Calculated properties

With r2SCAN+rVV10, we obtain for a-Al25.1La11.5Hf3Si3O38.5N18.9 (remark: a learned potential made the glass) a density of 4.753 g/cm³, a Young's modulus of 122.862 GPa, a mean coordination of the cations of 4.969, a mean bond length of 2.114 Å and a formation energy of -2.714 eV/atom. Calculations on interstitial H in amorphous TiO2 with HSE (remark: this method missed its lab check; a learned potential made the glass; only 5 of 12 sites gave a value) yield a standard deviation over sites of the vertical level above valence band (charge 0 to +1) of 0.08 eV. Calculations on amorphous silicon barium aluminum oxide (Si0.69Ba0.25Al0.06O1.72) with r2SCAN+rVV10 (remark: a learned potential made the glass; this method failed its lab check; its conductivities tend to be low) yield a Allen-Feldman thermal conductivity at 300 K of 0.595 W/(m K) and a thermal diffusivity at 300 K of 0.353 mm²/s. Calculations on a-IGZO (Zn:In:Ga = 49:35:16) with r2SCAN+rVV10 (remark: a learned potential made the glass) yield an electronic dielectric constant of 4.36 and a static dielectric constant of 15.1. Calculations on a-Si-Ca-O (cation ratio Si:Ca = 80:20) with r2SCAN+rVV10 (remark: a learned potential made the glass) yield a harmonic heat capacity (500 K) of 0.943 J/(g K) and a harmonic heat capacity (600 K) of 1.00 J/(g K). With r2SCAN+rVV10, we obtain for amorphous silicon calcium oxide (Si0.61Ca0.39O1.61) (remark: a learned potential made the glass) a harmonic heat capacity (100 K) of 0.289 J/(g K), a harmonic heat capacity (150 K) of 0.442 J/(g K), a harmonic heat capacity (200 K) of 0.561 J/(g K), a harmonic heat capacity (250 K) of 0.656 J/(g K), a harmonic heat capacity (300 K) of 0.732 J/(g K) and a harmonic heat capacity (400 K) of 0.844 J/(g K). With r2SCAN+rVV10, we obtain for amorphous indium tin zinc zirconium oxide (In0.34Sn0.29Zn0.29Zr0.08O1.54) (remark: a learned potential made the glass) a Cahill-Pohl minimum thermal conductivity at 300 K of 0.95 W/(m K), a Cahill-Pohl minimum thermal conductivity at high temperature of 1.1 W/(m K), a longitudinal speed of sound of 5.24 km/s and a transverse speed of sound of 2.58 km/s. Calculations on a-Zr-Y-O (cation ratio Zr:Y = 87:13) with r2SCAN+rVV10 (remark: a learned potential made the glass) yield a density of 5.587 g/cm³, a Young's modulus of 139.254 GPa, a mean coordination of the cations of 6.640, a mean bond length of 2.163 Å and a formation energy of -3.697 eV/atom. Calculations on a-Si0.634B0.085C0.28:H (18 at.% H, mass density 1.902 g cm⁻³) with r2SCAN+rVV10 (remark: a learned potential made the glass) yield a harmonic heat capacity (100 K) of 0.279 J/(g K), a harmonic heat capacity (150 K) of 0.463 J/(g K), a harmonic heat capacity (200 K) of 0.618 J/(g K), a harmonic heat capacity (250 K) of 0.743 J/(g K), a harmonic heat capacity (300 K) of 0.841 J/(g K) and a harmonic heat capacity (400 K) of 0.980 J/(g K). Calculations on a-Ge-Te-Si (30 at.% Te and 27 at.% Si, balance Ge) with r2SCAN+rVV10 (remark: a learned potential made the glass) yield a density of 4.739 g/cm³, a Young's modulus of 51.452 GPa, a mean coordination of 3.403, a mean bond length of 2.512 Å and a formation energy of 0.118 eV/atom. Calculations on the O self-interstitial (O_i) in a-Ga2O3 (avg. over sites) with HSE (remark: this method missed its lab check; a learned potential made the glass; often inside a band) yield a vertical level above valence band (charge -1 to -2) of 3.97 eV and a vertical level below conduction band (charge -1 to -2) of -0.23 eV. Calculations on the Co interstitial (Co_i) in a-SiN1.333 (avg. over sites) with r²SCAN (remark: the same calculation in HSE06 failed its lab check in oxides; a learned potential made the glass) yield a transition level above valence band (+3/+2) of -0.74 eV, a transition level above valence band (+2/+1) of 0.28 eV and a transition level above valence band (+1/0) of 1.61 eV.